DFT results

YNaO2 (P6_3/mmc), +2% uniaxial strain parallel to [11-20] by DFT (r2SCAN) (remark: without LO-TO splitting) -> highest Γ-point phonon frequency 527 cm-1
AlGaIn2P4 (Cm), -2.4% equibiaxial strain in (100) by DFT (r2SCAN) -> first-shell In bond distance (max.) 2.548 angstrom, strain perpendicular to the (100) plane 1.302 %
CuSn2ZrN (P4/mmm) by DFT (r2SCAN) -> volume 19 Å³/atom
InCoPt2 (P4/mmm) by WC -> theoretical band gap 0.0 eV
YBa (Cmmm) by hybrid DFT (HSE06) -> volume 44 Å³/atom
Ga4Se3S (P6_3mc), +2.4% equibiaxial strain in (0001) by r²SCAN+D3(BJ) -> strain perpendicular to the (0001) plane -1.418 %
Sn2ClF5 (I4mm), cell parameters taken from Pb2ClF5 by GW (G0W0 from r²SCAN) -> theoretical band gap 5.4 eV
AuBa (R-3m) by LAK -> theoretical band gap 0.0 eV
Bi2Sr4O (I4mm) by TM -> volume 31 Å³/atom
AgLaBaS3 (Cmcm), +3% uniaxial strain parallel to [001] by DFT (PBEsol) -> strain energy per atom 5.049 meV atom⁻¹, σ (uniaxial, tension positive) 2.093 GPa
TiN (P-6m2) by r²SCAN+SOC -> mean density of states in a window of roughly ±0.2 eV centred on E_F 0.464 states/eV per atom, largest atomic spin magnetic moment 0.600 Bohr magnetons, largest single-atom μ_orb (magnitude) 0.009 Bohr magnetons, ΔE relative to the B1 phase 340.7 meV atom⁻¹
Pd5Ru (P-62m) by SevenNet-0 (machine-learned potential) -> lowest zone-centre optic mode frequency (negative when imaginary) -52.90 cm-1